formula & symmetry & case & method & K$_{0}$ [GPa] \\
\hline
orthorhombic Pd-Rh-Cu compound Pd$_{2}$Rh$_{2}$Cu & Cmcm, #63 & - & GGA-PBEsol & 228 \\
tetragonal Cu-Co-Al compound CuCoAl$_{2}$ & P4/mmm, #123 & - & GGA-PBEsol & 162 \\
NaGeBiTe3 & P3m1 & - & GGA-PBEsol & 35 \\
orthorhombic LaSc$_{2}$O$_{4}$ (lanthanum scandium oxide) & Cmcm, #63 & - & SevenNet-0 (machine-learned potential) & 141 \\
orthorhombic MgHg$_{2}$Zn$_{2}$S$_{5}$ (magnesium mercury zinc sulfide) & C222$_{1}$, #20 & - & PET-OMat-S (machine-learned potential) & 58 \\
tetragonal Sc-Hf-Bi compound ScHfBi & P4/nmm, #129 & - & r²SCAN & 82 \\
tetragonal MoRu$_{5}$Si$_{4}$ (molybdenum ruthenium silicide) & P4/mmm, #123 & - & r²SCAN & 284 \\
trigonal ZnCd$_{2}$S$_{2}$Te & P3m1, #156 & - & LDA & 69 \\
CdZn5SSe5 & P3m1 & - & GGA-PBEsol & 64 \\
tetragonal Ga$_{5}$Al$_{2}$Sb$_{7}$ (gallium aluminum antimonide) & I$\bar{4}$m2, #119 & - & PET-MAD-S 1.6+D3(BJ) (machine-learned potential) & 52 \\
orthorhombic Sc$_{2}$AsSbO$_{8}$ & Cmmm, #65 & - & r²SCAN & 201 \\
orthorhombic LuScSi$_{2}$ (lutetium scandium silicide) & Amm2, #38 & - & HSE06 & 104 \\
monoclinic C$_{4}$H$_{4}$I$_{2}$HgN$_{2}$ & C2/c, #15 & - & r²SCAN+D3(BJ) & 9 \\
monoclinic Sc-Ag-Zn-Al compound Sc$_{4}$AgZn$_{2}$Al & C2, #5 & - & PET-MAD-S 1.6 (machine-learned potential) & 74 \\
tetragonal MgAg$_{2}$TiSe$_{4}$ (magnesium silver titanium selenide) & I$\bar{4}$, #82 & - & PET-OMat-S (machine-learned potential) & 47 \\
Cd3ZnSSe3 & P3m1 & - & Stillinger-Weber (force field) & 62 \\
Ru2FeNiAl4 & P4mm & - & GGA-PBEsol & 197 \\
Ag6Si & P4/mmm & - & HSE06 & 86 \\
Ti3Fe2Co & Cm & - & MACE-MPA-0 (machine-learned potential) & 153 \\
tetragonal Ru$_{8}$Si (ruthenium silicide) & I4/mmm, #139 & - & GGA-PBEsol & 311 \\
cubic Pu$_{4}$BiN$_{3}$ (plutonium bismuth nitride) & Pm$\bar{3}$m, #221 & - & GGA-PBEsol & 109 \\
rhombohedral Sc-Ru-Pd-Zn compound Sc$_{4}$RuPd$_{2}$Zn & R$\bar{3}$m, #166 & - & HSE06 & 111 \\
ScSe & P63/mmc & on the lattice of ScTe & r²SCAN+rVV10 & 29 \\
orthorhombic Ta-Ir-Mn compound Ta$_{2}$Ir$_{5}$Mn & Amm2, #38 & - & PET-OMat-S (machine-learned potential) & 241 \\